First-principles data

Compound  Symmetry  Method  Result
hexagonal KTi6Sb8  P6/mmm  DFT (r2SCAN)  Wulff-averaged surface energy 0.28 J/m²; percentage area of the main crystallographic form in the equilibrium habit 74 %; Wulff shape flatness 6; Wulff shape elongation 1; particle sphericity from the Wulff construction 0.57; formation energy at a particle size of 5 nm -0.402 eV atom⁻¹
monoclinic CsRbC2O4  P2_1/c  r2SCAN+rVV10  formation energy from the elements -1.7 eV atom⁻¹